Within r²SCAN, monoclinic Sr3EuO4 (strontium europium oxide) (C2/m) is found to have a formation energy from the elements of -3.0 eV atom⁻¹.